Q: What does BEEF-vdW on rescaled rev-vdW-DF2 geometries give for outward nitrogen transport at the (110)-oriented rhodium surface (N areal density 1.6 nm⁻², from the energetically preferred site 2.15–4.3 Å below the surface to that in the top 2.15 Å) (remark: run without spin, though it may be magnetic)?
A: The Ea (overall, without ZPE) is 1.10 eV.

Q: What does r2SCAN+rVV10 on rescaled rev-vdW-DF2 geometries give for inward diffusion of H at the Ni-terminated δ-Ni2Si(100) surface (axes b < a < c, 1.9 H atoms/nm², from its most stable site up to 2.15 Å deep to that 2.15 to 4.3 Å deep) (remark: not checked against measurements)?
A: The Ea (overall, without ZPE) is 0.64 eV.

Task: estimate the RPBE//r2SCAN+rVV10 result for the reaction OH* + MeSO3H → O3SMe* + H2O (surface group's replacement) on OH-terminated β-Ga2O3(010) with 5.8 terminal OH/nm² plus 5.8 bridging OH/nm² (1.37 nm² surface cell) (remark: not checked against measurements; no saddle was found; the barrier from the intact adsorbed state is unknown).
Answer: Ea,overall incl. desorption (largest energy increase from any state to a later one) 0.10 eV

Q: What does RPBE on rescaled rev-vdW-DF2 geometries give for F in-diffusion at Si-terminated tetragonal MoSi2(112) (1.2 F/nm², most stable site at depth ≤ 2.15 Å → most stable site at 2.15–4.3 Å depth) (remark: not checked against measurements; a host atom moved far off its site)?
A: The Ea (overall, without ZPE) is 2.85 eV.

Task: estimate the rev-vdW-DF2 result for outward diffusion of H at the ferromagnetic Ni(111) surface (absorbed H (up to 2.15 Å deep) to adsorbed, each in its lowest-energy site, 2.1 atoms/nm²).
Answer: Ea (overall, without ZPE) 0.11 eV, ZPE(TS) − ZPE(IS) 0.05 eV and pre-exponential factor at 300 °C 8e+12 s⁻¹

Task: estimate the rev-vdW-DF2//r2SCAN+rVV10 result for the reaction Cl(g) + H* → HCl(g) (abstraction by a radical) at a surface Si atom on H/Si(001)-(2×1) (2.36 nm² surface cell) (remark: r2SCAN+rVV10 missed its lab check on barriers; no saddle was found; the barrier from the intact adsorbed state is unknown; the path is probably at a poor site).
Answer: Ea,overall incl. desorption (largest energy increase from any state to a later one) 0.24 eV

Task: estimate the rev-vdW-DF2 result for inward diffusion of O at the Si-terminated NiSi2(111) surface (2.0 O atoms/nm², from its most stable site up to 2.58 Å deep to that 2.58 to 5.16 Å deep) (remark: not checked against measurements).
Answer: Ea (overall, without ZPE) 1.16 eV, ZPE(TS) − ZPE(IS) -0.03 eV and pre-exponential factor at 300 °C 6.6e+12 s⁻¹

Q: What does RPBE on rescaled rev-vdW-DF2 geometries give for migration of atomic nitrogen out toward the stepped (321) face of molybdenum (N areal density 1.8 nm⁻², from the energetically preferred site 2.15–4.3 Å below the surface to that in the top 2.15 Å)?
A: The Ea (overall, without ZPE) is 0.85 eV.

Q: What does ωB97M-V//r2SCAN+rVV10 give for the reaction O-H* + Hf(NEtMe)4 → O-Hf(NEtMe)3* + HNEtMe (first ligand exchange) on monoclinic HfO2(001) with a bridging hydroxyl coverage of 7.6 OH/nm² (1.06 nm² surface cell) (remark: r2SCAN+rVV10 missed its lab check on barriers; no saddle was found; the barrier from the intact adsorbed state is unknown)?
A: The Ea,overall incl. desorption (largest energy increase from any state to a later one) is 0.87 eV.

Task: estimate the BEEF-vdW on rescaled rev-vdW-DF2 geometries result for outward diffusion of B at the Al-terminated Al3Ta(110) surface (1.4 B atoms/nm², from its most stable site 2.15 to 5 Å deep to that up to 2.15 Å deep) (remark: not checked against measurements).
Answer: Ea (overall, without ZPE) 2.20 eV

Task: estimate the r2SCAN+rVV10 result for the etch step *AlBr + *Br → AlBr2(g) (the Al is an adatom, and takes Br from the terrace) on (110) NiAl with 4.3 Br nm⁻² on its terrace (0.92 nm² surface cell) (remark: not checked against measurements; the open-shell product is less sure).
Answer: Ea,overall (largest rise from any state to a later one, incl. desorption) 3.38 eV

Q: What does r2SCAN+rVV10 on rescaled rev-vdW-DF2 geometries give for O diffusion into the Cu(100) surface (O coverage 1.7 atoms/nm², from the most stable surface site to the most stable subsurface site up to 2.15 Å deep)?
A: The Ea (overall, without ZPE) is 2.64 eV.

Task: estimate the RPBE//r2SCAN+rVV10 result for the etch step (*NH)(*O)2SiF + HF(g) + H2O(g) → (*NH)(*O)SiF2 + *OH + H2O(g) (HF breaking the Si-O back bond, with H2O as the proton's relay; NH in place of one of the site's O neighbours) on hydroxylated (101) face of α-cristobalite (SiO2) bearing 4.9 Q³ silanols per nm² (1.63 nm² surface cell) (remark: r2SCAN+rVV10 missed its lab check on barriers; a better way to the gas may need less).
Answer: effective activation energy Ea,eff (largest rise from any state to any subsequent state, desorption included) 1.60 eV

Task: estimate the RPBE//r2SCAN+rVV10 result for the etch step *Ir + *OH + HCl(g) → *Ir-Cl + H2O(g) (HCl turning OH into H2O; once the site has reacted with 1 HCl) on clean IrO2(110) (1.20 nm² surface cell) (remark: not checked against measurements; a better way to the gas may need less; its electronic state is in doubt; no saddle was found).
Answer: Ea,overall (largest rise from any state to a later one, incl. desorption) 1.53 eV

Task: estimate the ωB97M-V//r2SCAN+rVV10 result for the etch step *Ga + *OH + HI(g) → *Ga-I + H2O(g) (HI turning OH into H2O, with its I going to Ga) on OH-covered amorphous InGaZnO4 (6.9 nm⁻²) (1.16 nm² surface cell) (remark: not checked against measurements; no saddle was found; one patch of a glass that a learned potential made; the barrier from the intact adsorbed state is unknown; the surface is metastable, as it has a lower form).
Answer: Ea,overall (largest rise from any state to a later one, incl. desorption) 0.65 eV

Q: What does r2SCAN+rVV10 give for the ligand transfer F* + Hhfac → hfac* + HF, which hands hfac to a top Mg atom (originally bonded to 5 F) on (110) MgF2 (1.58 nm² surface cell) (remark: this method missed its lab check on barriers; a lower path may exist; the product has a lower form; the products lie above the transition state; the saddle covers only part of the step)?
A: The Ea,overall (largest rise from any state to a later one, incl. desorption) is 1.73 eV.

Q: What does r2SCAN+rVV10 on rescaled rev-vdW-DF2 geometries give for inward hopping of H atoms at the CoSi2(110) surface with Co/Si termination (H coverage 1.2 atoms/nm², from the most stable surface site to the most stable subsurface site up to 2.15 Å deep) (remark: not checked against measurements)?
A: The Ea (overall, without ZPE) is 1.21 eV.

Task: estimate the RPBE//r2SCAN+rVV10 result for the etch step *AsH2 + *AsH → *As + AsH3(g) (AsH3 forming from AsH2 and a neighbouring AsH; once the site has reacted with 3 HF) on clean In0.5Ga0.5As(110) (1.46 nm² surface cell) (remark: not checked against measurements; a better way to the gas may need less; a higher saddle may lie on the way; the alloy is an ordered stand-in; the initial surface may have a lower form; the saddle covers only a later part of the step).
Answer: Ea,overall (largest rise from any state to a later one, incl. desorption) 0.71 eV

Q: What does BEEF-vdW on rescaled rev-vdW-DF2 geometries give for outdiffusion of carbon at the NbSi2(10-12) surface with Si termination (absorbed C (up to 2.15 Å deep) to adsorbed, each in its lowest-energy site, 1.0 atoms/nm²) (remark: not checked against measurements; a host atom moved far off its site)?
A: The Ea (overall, without ZPE) is 0.61 eV.

Q: What does r2SCAN+rVV10 on rescaled rev-vdW-DF2 geometries give for O diffusion into the Ir(111) surface (most weakly bound O adatom at a coverage of 10.3 atoms/nm² (6 per cell), the rest remaining adsorbed, from its most stable surface site to its most stable subsurface site within 2.15 Å of the surface) (remark: not checked against measurements; the saddle leads to a state with a displaced host atom)?
A: The Ea (overall, without ZPE) is 2.55 eV.

Q: What does r2SCAN+rVV10 on rescaled rev-vdW-DF2 geometries give for inward nitrogen diffusion at TaSi2(10-12) (Si-terminated) (N coverage 1.0 atoms/nm², from the most stable surface site to the most stable subsurface site up to 2.15 Å deep) (remark: not checked against measurements)?
A: The Ea (overall, without ZPE) is 2.36 eV.

Task: estimate the BEEF-vdW on rescaled rev-vdW-DF2 geometries result for inward oxygen diffusion at IrSi(011) (Si-terminated) (axes b < a < c, 1.3 O atoms/nm², from its most stable site on the surface to that up to 2.15 Å deep) (remark: not checked against measurements).
Answer: Ea (overall, without ZPE) 2.77 eV

Q: What does HSE06-D3(BJ)//r2SCAN+rVV10 give for the etch step (*Si)3SiH + F(g) → (*Si)3Si• + HF(g) (F• taking H) on Si(111):H (1 H per top Si) (1.15 nm² surface cell) (remark: this method missed its lab check on barriers; a lower path may exist; no saddle was found; semilocal DFT tends to lower or remove radicals' barriers)?
A: The effective activation energy Ea,eff (largest rise from any state to any subsequent state, desorption included) is 0.17 eV.

Q: What does RPBE//r2SCAN+rVV10 give for the etch step *TiCl2 + *Cl → TiCl3(g) (the Ti is an adatom, and takes Cl from the terrace) on Ti(0001) with 0.8×10¹⁴ Cl/cm² on its terrace (1.19 nm² surface cell) (remark: not checked against measurements; its electronic state is in doubt; other bonds change too; r2SCAN+rVV10's magnetism here may be an artefact; the open-shell product is less sure)?
A: The Ea,overall (largest rise from any state to a later one, incl. desorption) is 3.61 eV.